DFT (r2SCAN) gives Sr₂La₃NpN₆ in C2/m, no. 12 a separation of the two highest valence bands in the VBM spin channel of 0.16 eV.
r²SCAN+U predicts that BaTi₃(BO₃)₄ in C2, no. 5 has a separation of the two highest valence bands in the VBM spin channel of 0.00 eV.
r²SCAN+U+rVV10 predicts that MnPtI6 in P-31m has a separation of the two highest valence bands in the VBM spin channel of 0.00 eV.
DFT (r2SCAN) predicts that LiGdRhSb in F4̄3m, no. 216 has a separation of the two highest valence bands in the VBM spin channel of 0.00 eV.
DFT (r2SCAN) gives Ca₂PtRhO₆ in C2/m, no. 12 a separation of the two highest valence bands in the VBM spin channel of 0.29 eV.
r²SCAN+U predicts that V₃O₂F₅ in Immm, no. 71 has a separation of the two highest valence bands in the VBM spin channel of 0.00 eV.
r²SCAN+rVV10 gives K₄N₂Br₃ in C2/c, no. 15 a separation of the two highest valence bands in the VBM spin channel of 0.00 eV.
r²SCAN+U predicts that BaMn₆O₁₂ in C2/m, no. 12 has a separation of the two highest valence bands in the VBM spin channel of 0.00 eV.
r²SCAN+rVV10 predicts that C₂₀H₄₀Cl₂CoN₈O₆ in P1̄, no. 2 has a separation of the two highest valence bands in the VBM spin channel of 0.20 eV and a depth of the opposite-spin valence-band top below the VBM of 0.24 eV.
r²SCAN+U predicts that BaYFe₂O₅ in Pmma, no. 51 has a separation of the two highest valence bands in the VBM spin channel of 0.00 eV.
r²SCAN+U gives Ag₂GaCrO₄ in P3̄m1, no. 164 a separation of the two highest valence bands in the VBM spin channel of 0.00 eV.
r²SCAN+U predicts that LiNiPt2O6 in C2/m has a separation of the two highest valence bands in the VBM spin channel of 0.00 eV.
r²SCAN+U predicts that perovskite calcium manganese oxide in Pnma, no. 62 has a separation of the two highest valence bands in the VBM spin channel of 0.00 eV.
r²SCAN+U+rVV10 predicts that NiC4O4·4H2O in C2/c has a separation of the two highest valence bands in the VBM spin channel of 0.01 eV.
DFT (r2SCAN) predicts that RuOF in P4₂/m, no. 84 has a separation of the two highest valence bands in the VBM spin channel of 0.00 eV.
r²SCAN+rVV10 predicts that CsCrP2Se5S2 in C2 has a separation of the two highest valence bands in the VBM spin channel of 0.10 eV.